Simulation summary

At the PET-OMAD-S (machine-learned potential) level, PtTi (P4/mmm) shows a structural energy difference relative to the P213 form of -83.99 meV per atom.

According to LDA, nickel germanide (NiGe) (#12) (remark: doubtful: it includes the strain energy of another functional's geometry) has a structural energy difference relative to the P213 form of -21.16 meV per atom.

According to WC, iron monosilicide (FeSi) (#216) (remark: doubtful: it includes the strain energy of another functional's geometry) has a structural energy difference relative to the P213 form of 1349 meV per atom.